DFT results

hcp Au [P63/mmc]
functional: GGA-PBE
vL (polycrystal): 3.071 km s⁻¹
shear sound speed (polycrystalline): 1.157 km s⁻¹
θD from the mean sound velocity: 148.6 K
experiment: Au (Fm-3m): longitudinal speed of sound = 3240 m/s (293 K, hard-drawn); Au (phase not stated): transverse speed of sound = 1.2 km/s (293 K, isotropic solid), Debye temperature = 165 K (value at absolute zero)

LiNbO3 [C2/m], -0.75% biaxial strain in the (010) plane
functional: GGA-PBE
longest O bond length in the first coordination shell: 2.082 angstrom
(010) out-of-plane strain: 0.282 %

orthorhombic BaSrCoNiO5 [Pmmm]
functional: PBE+U
remark: doubtful: the run may have ended in a false, metastable or unconverged electronic or spin state
density of states within about 0.2 eV of the Fermi energy: 0.492 states/eV per atom
spin polarisation in the vicinity of the Fermi level: -88.69 %
largest atomic spin magnetic moment: 3.127 Bohr magnetons

rhombohedral SnPbGe2 [R3m]
functional: vdW-DF2
formation energy per atom: 0.10 eV/atom

Pt2Ge [P63/mmc], on the lattice of Co2Ge
functional: LAK
density of states within about 0.2 eV of the Fermi energy: 0.324 states/eV per atom

rhombohedral PbGeAs2 [R3m], same cell size and shape as PbSiAs2
functional: r²SCAN+D3(BJ)
density of states within about 0.2 eV of the Fermi energy: 0.135 states/eV per atom

In3GaSe4, 2D sheet, +2% in-plane biaxial strain
functional: HSE06@PBE
remark: doubtful
E_vac − E_VBM: 6.25 eV

GaAl2BN4 [Pm]
functional: GGA-PBE
atomic volume: 9.7 Å³/atom

rhombohedral Sc2InGaO6 [R3], [0001] axis strained uniaxially by -2%
functional: GGA-PBEsol
effective mass of electrons: 0.39 m_e

orthorhombic ZnFeNiO4 [Imma], +0.5% isotropic strain within the (100) plane
functional: GGA-PBE
calculated band gap: 0.00 eV

Cs2KInI6 [Fm-3m], +2.4% biaxial strain in the (001) plane
functional: GGA-PBEsol
strain energy: 4.408 meV atom⁻¹
avg. in-plane stress (+ = tension): 0.622 GPa

rhombohedral PbSc2SnO6 [R32]
functional: MACE-MPA-0 (machine-learned potential)
formation energy per atom: -2.42 eV/atom

GeSO3 [P21/m]
functional: HSE06@PBE
calculated band gap: 4.41 eV

RuNi2 [Fm-3m]
functional: GGA-PBE
net magnetic moment μ: 1.09 μ_B/atom

tetragonal Ge2ZrTiO6 [P4mm]
functional: GGA-PBEsol
density: 4.871 g/cm^3
mean distance to the closest neighbouring atom: 1.946 angstrom
unit-cell parameter a: 5.420 angstrom
lattice parameter c: 4.414 angstrom
d_min(Ti–any atom): 1.707 angstrom

orthorhombic Sr3Ni2O5 [Immm], +2.4% isotropic strain within the (100) plane
functional: vdW-DF2
remark: doubtful
atomic volume: 15.4 Å³/atom